formula; space group; case; functional; result
CGeSn₂; P4̄m2; -; PBEsol+SOC; "density of states within about 0.2 eV of the Fermi energy 0.171 states/eV per atom; ⟨vF⟩ 3.617 10⁵ m/s"
Si5C3Ge2; Imm2; at 6 GPa; GGA-PBE; density of states within about 0.2 eV of the Fermi energy 0.172 states/eV per atom
Mo₅Ta₃; Pmmm; -1.5% biaxial strain in the (010) plane; GGA-PBEsol; "density of states within about 0.2 eV of the Fermi energy 0.522 states/eV per atom; strain energy per atom 9.191 meV/atom; mean in-plane stress σ∥ (positive = tensile) -6.152 GPa"
Ni₂Si₂Y; I4/mmm; +2% uniaxial strain along [001]; GGA-PBEsol; "density of states within about 0.2 eV of the Fermi energy 0.668 states/eV per atom; strain energy per atom 3.030 meV/atom; applied uniaxial stress (σ > 0 for tension) 2.922 GPa"